DFT results

A Zn atom (neighbours O at 1.99, 2.03, 2.05 and 2.07 Å; H at 1.71 Å; nearest metal Zn at 2.91 Å; 1.71 Å from the defect) at interstitial H (charge 0; as H on metal; nearest metals Zn at 1.7 Å, Zn at 1.7 Å, Ga at 2.7 Å, Zn at 3.1 Å and In at 3.2 Å) in amorphous In-Ga-Zn oxide (In:Ga:Zn = 1:1:2) was studied in r2SCAN meta-GGA (remark: a learned potential made the glass; the structure isn't a minimum in HSE06; this form is never the stable one in HSE06), where its site-projected s spin magnetisation (PAW sphere) equals -0.006 electrons, its p-orbital spin population in the atom's PAW sphere equals 0.003 electrons and its atomic d spin population ρd within the PAW radius equals 0.064 electrons.
A suspended (110)-oriented film, 1.05 nm in thickness, of AlRh (Pm-3m) (5 atomic layers, with 8 O atoms/nm² adsorbed in an ordered layer on the top face, 300 K, current along [1-10]) was studied in PBEsol on rescaled r²SCAN geometries (remark: not checked against measurements), where its Sharvin conductance per unit width equals 4.21 G₀/nm, its specific ballistic conductance Gb/A equals 0.310 ×10¹⁵ S/m², its ballistic conductance per unit area relative to bulk equals 0.734, its electrical conductivity normalized to the bulk value for the same constant relaxation time equals 0.438 and its ballistic conductance ratio G/G_clean (same crystallographic direction) equals 0.798.
Within DFT (PBEsol), layered hexagonal (held flat) Ga0.75Sc0.25N with Lu on 12.5% of the cation sites (stress-free, one quasi-random Ga30Sc12Lu6N48 cell) (remark: not checked against measurements) is found to have an a of 3.488 Å and a unit-cell edge c of 4.587 Å.
An O atom (bonded to 1 In and 3 Zn; 3.83 Å from the defect) at interstitial H (charge -1; as H on metal; nearest metals In at 1.8 Å, Zn at 1.8 Å, In at 3.0 Å, Zn at 3.1 Å and Zn at 3.2 Å) in a-In–Ga–Zn–O with cation ratio In:Ga:Zn = 2:1:2 was studied in r2SCAN meta-GGA (remark: such values missed their lab check; a learned potential made the glass; usually not the lowest form at this charge; the sign means little, as η is near 1), where its ¹⁷O quadrupolar coupling constant C_Q equals -3.36 MHz and its asymmetry ηQ of the quadrupole coupling tensor equals 0.96.